HSE run on Rh₇Ga (Fm-3m), uniaxial strain ε = +2.4% along [001] finished: lowest Γ-point phonon frequency excluding acoustic modes (imaginary reported as negative) = 112.9 cm-1
LDA run on CsLiSe (P4/nmm) (remark: without LO-TO splitting) finished: top zone-centre optical mode = 359 cm-1
PET-MAD-S 1.6 (machine-learned potential) run on TiIr₃O₈ (R-3) finished: elastic tensor component C44 = 150.0 GPa, Poisson's ratio (Hill) = 0.263, polycrystalline longitudinal elastic wave velocity v_l = 6.661 km/s, polycrystalline shear wave velocity = 3.775 km/s, Θ_D (elastic) = 586.1 K
PBEsol+DMFT run on SRO (I4/mcm) finished: maximum PM-phase persistent d-shell moment = 1.193 μB, largest equal-time local magnetic moment of any d shell = 1.841 μB, m*/m_band = 2.555